- low-cristobalite SiO2(101) (single-silanol coverage: 4.9 nm⁻²), band of the O-H stretch of hydrogen-bonded OH bonded to Si (one mode per cell) at the reacting site before the step Hf-O-H* + Hf(NMe2)4 → Hf-O-Hf(NMe2)3* + HNMe2 (earlier: HfCl4 binds at O-H and loses Cl as HCl, then H2O replaces the grafted group's Cl with OH, releasing HCl (three times)), cell area 1.6 nm²: DFT (PBEsol) (remark: not checked against measurements; rough, from few k-points) in-plane IR intensity per cell (x + y) 1700 km/mol